{"compound": "vacancy-compensated Be-doped Pca2₁ ZrO2, Be on 3.12% of cation sites and vacancies on 1.56% of O sites", "system": "(111) film with ε_xx = ε_yy = -2% in the film plane, one quasirandom Zr31BeO63 supercell, monodomain, index 1 for the long axis, index 3 for the polarization direction relative to fluorite", "method": "PBEsol", "remark": "not checked against measurements", "effective d33 of a film clamped by its substrate, along the film normal [pm/V]": -3.45}
{"compound": "wurtzite Al0.67Sc0.33N with Ga on 8.33% of the cation sites", "system": "(0001) film at +2% biaxial strain, one quasi-random Al28Sc16Ga4N48 cell, single domain", "method": "PBEsol", "remark": "the same calculation in r2SCAN+rVV10 missed its lab check", "effective d33 of a film clamped by its substrate, along the film normal [pm/V]": 24.29}
{"compound": "wurtzite AlN with 33.3% Lu on the cation sublattice", "system": "(0001) film, +3% biaxial strain, one Al32Lu16N48 SQS, single-domain", "method": "LDA", "remark": "the same calculation in r2SCAN+rVV10 missed its lab check", "effective d33 of a film clamped by its substrate, along the film normal [pm/V]": 19.28}
{"compound": "HfO2, polar orthorhombic phase (Pca21)", "system": "biaxially strained (-2%) (101) film, monodomain state, direction 1 the long axis and direction 3 the polar axis, with P measured from fluorite", "method": "r2SCAN", "remark": "not checked against measurements", "effective d33 of a film clamped by its substrate, along the film normal [pm/V]": -5.60}
{"compound": "vacancy-compensated Ca-doped Pca2₁ HfO2, Ca on 3.12% of cation sites and vacancies on 1.56% of O sites", "system": "(111) film with ε_xx = ε_yy = -2% in the film plane, one quasirandom Hf31CaO63 supercell, monodomain, index 1 for the long axis, index 3 for the polarization direction relative to fluorite", "method": "r2SCAN+rVV10", "remark": "not checked against measurements", "effective d33 of a film clamped by its substrate, along the film normal [pm/V]": -3.05}
{"compound": "lithium- and tantalum-codoped wurtzite AlN, with 16.7% and 16.7% of cation sites occupied, respectively", "system": "no applied stress, one SQS realization with cell contents Al32Li8Ta8N48, uniformly poled (one domain)", "method": "PBEsol", "remark": "the same calculation in r2SCAN+rVV10 missed its lab check; functionals disagree widely", "substrate-clamped piezoelectric response d33,f along c [pm/V]": 35.99}
{"compound": "wurtzite AlN with 41.7% Sc on the cation sublattice", "system": "(0001) film, -3% biaxial strain, one Al28Sc20N48 SQS, single-domain", "method": "LDA", "remark": "not checked against measurements", "effective d33 of a film clamped by its substrate, along the film normal [pm/V]": 8.68}
{"compound": "polar orthorhombic (Pca21) ZrO2 with Ga on 6.25% of the cation sites and compensating vacancies on 1.56% of the O sites", "system": "(111) film at +1% biaxial strain, one quasi-random Zr30Ga2O63 cell, single domain, axis 1 the long one and 3 along the polarization as counted from fluorite", "method": "r2SCAN", "remark": "not checked against measurements", "effective d33 of a film clamped by its substrate, along the film normal [pm/V]": -1.38}